Calculations on a vacancy of B in h-BN (space group P63/mmc) (at the measured lattice, charge 0, spin 1/2, about C2v symmetry, nucleus: B with 3 N at 1.41 to 1.45 Å, 1.41 Å from the atom with the most spin, mean of 2 alike) with HSE06 hybrid DFT (remark: may be spin-contaminated) yield a ¹¹B quadrupolar coupling constant CQ of 3.46 MHz, a η of 0.20, a Voronoi spin population of the atom of 0.005 electrons, a s-projected spin magnetization within the atom's PAW sphere of -0.002 electrons and a net p-electron spin within the atom's projector augmented-wave sphere of -0.002 electrons.